monoclinic GeNi6Pt2Si3 [Pm]; rev-vdW-DF2; density of states within about 0.4 eV of the Fermi level 0.382 states/eV per atom
orthorhombic Ni6Pt3TaTi2 [Pmm2], Cu_Ni center (site 6 of 6), 8.33% Cu; PBEsol; density of states within about 0.4 eV of the Fermi level 0.693 states/eV per atom
tetragonal CoFeMn2Ni12 [I4/mmm]; PBEsol; density of states within about 0.4 eV of the Fermi level 1.010 states/eV per atom; spin polarisation near the Fermi level -38.27 %; largest spin moment on one atom 3.152 μB; energy of mixing from MnCoNi6 and MnFeNi6 in the P4/mmm structure 1.672 meV/atom
pyrite-type CoSe2, Te_Se center, 6.25% Te; PBE; density of states within about 0.4 eV of the Fermi level 0.556 states/eV per atom; spin polarisation near the Fermi level 15.86 %; net spin moment of the cell 6.672 μB; largest spin moment on one atom 0.894 μB
hexagonal MoNbS2Se2 [P-6m2], P_Se center, 1 in 8; PBE+D3(BJ); density of states within about 0.4 eV of the Fermi level 0.408 states/eV per atom
tetragonal AsPd5Tl [P4/mmm]; revTPSS; density of states within about 0.4 eV of the Fermi level 0.227 states/eV per atom
tetragonal AlCoNiTi [P4mm], W_Ti center, 12.5% W; PBE; density of states within about 0.4 eV of the Fermi level 0.856 states/eV per atom
Al; LDA (remark: doubtful: the k-mesh, or the interpolation on it, may be too coarse); density of states within about 0.4 eV of the Fermi level 0.406 states/eV per atom
W2MoSi6 [Fmmm], neutral Si-on-W antisite, 27-atom cell; optB88-vdW; density of states within about 0.4 eV of the Fermi level 0.233 states/eV per atom
cubic O3Re, Cl_O center, 1 in 24; PBE (remark: doubtful); density of states within about 0.4 eV of the Fermi level 0.283 states/eV per atom
HgBa2CuO4 [P4/mmm], Sb substituting for Hg, 1 in 4; PBEsol (remark: doubtful); density of states within about 0.4 eV of the Fermi level 0.173 states/eV per atom
hexagonal MoPtTe4 [P-6m2], Nb_Mo center, 1 in 4; LDA; density of states within about 0.4 eV of the Fermi level 0.464 states/eV per atom
LiMg2Pt [R-3m], under +2% of biaxial strain in the (111) plane; LDA (VWN); density of states within about 0.4 eV of the Fermi level 0.355 states/eV per atom
MgW [Cmmm], Ag substituting for Mg, under -1% of biaxial strain in the (010) plane, 1 in 18; r2SCAN; density of states within about 0.4 eV of the Fermi level 0.529 states/eV per atom
hexagonal Mo3S8Ti [P-6m2], Nb_Mo center (site 2 of 2), 16.7% Nb; r2SCAN; density of states within about 0.4 eV of the Fermi level 0.212 states/eV per atom
monoclinic Al3Si5Ti4 [Cm]; PBE; density of states within about 0.4 eV of the Fermi level 0.444 states/eV per atom
orthorhombic CoPtSi2 [Pmn21]; r2SCAN; density of states within about 0.4 eV of the Fermi level 0.206 states/eV per atom
tetragonal GeMoSi [I4mm], neutral v_Ge center, 27-atom cell; PBEsol; density of states within about 0.4 eV of the Fermi level 0.395 states/eV per atom
delta-MoN [P63mc]; r2SCAN+SOC; density of states within about 0.4 eV of the Fermi level 0.376 states/eV per atom
monoclinic Si2Zr [C2/c], Y_Zr center, 1 in 10; rev-vdW-DF2; density of states within about 0.4 eV of the Fermi level 0.219 states/eV per atom
V2CoNiSi2 [P-4m2], Ta substituting for V, 1 in 8; PBE (remark: doubtful); density of states within about 0.4 eV of the Fermi level 0.687 states/eV per atom; spin polarisation near the Fermi level 46.50 %
Cu2Al3 [R-3m], Au substituting for Cu, 25% Au; LAK; density of states within about 0.4 eV of the Fermi level 0.275 states/eV per atom
trigonal S2Se2SnTi [P3m1]; r2SCAN; density of states within about 0.4 eV of the Fermi level 0.111 states/eV per atom
tetragonal Al6TaTi [P4/mmm], neutral v_Ti center, 32-atom cell; TPSS; density of states within about 0.4 eV of the Fermi level 0.310 states/eV per atom
Ti2HfCN2 [P3m1]; vdW-DF-cx; density of states within about 0.4 eV of the Fermi level 0.353 states/eV per atom
monoclinic PtSnTe4 [P2/m]; optB88-vdW; density of states within about 0.4 eV of the Fermi level 0.391 states/eV per atom
trigonal NbS7SeTa3 [P3m1]; LDA (remark: doubtful); density of states within about 0.4 eV of the Fermi level 0.663 states/eV per atom
cubic FeNi6Pt [Fm-3m]; WC; density of states within about 0.4 eV of the Fermi level 1.143 states/eV per atom; spin polarisation near the Fermi level -56.03 %; largest spin moment on one atom 2.954 μB
cubic CSi7 [P-43m]; r2SCAN; density of states within about 0.4 eV of the Fermi level 0.052 states/eV per atom; energy of mixing from C and Si in the Fd-3m structure 170.2 meV/atom
trigonal MoN2W [P3m1], S_N center (site 3 of 4), under -1.6% of biaxial strain in the (0001) plane, 25% S; revPBE; density of states within about 0.4 eV of the Fermi level 0.535 states/eV per atom
tetragonal Mo10TaTi [I4/mmm]; PW91; density of states within about 0.4 eV of the Fermi level 0.593 states/eV per atom; energy of mixing from TiMo5 and TaMo5 in the P4/mmm structure -5.389 meV/atom
Al4As3P [Pm-3m]; PBEsol; density of states within about 0.4 eV of the Fermi level 0.352 states/eV per atom; shear modulus (Hill average) 31.97 GPa; Young's modulus (Hill average) 86.09 GPa; energy of mixing from AlAs and AlP in the Fm-3m structure 14.14 meV/atom; Poisson's ratio (Hill average) 0.346; longitudinal speed of sound in a polycrystal 5.627 km/s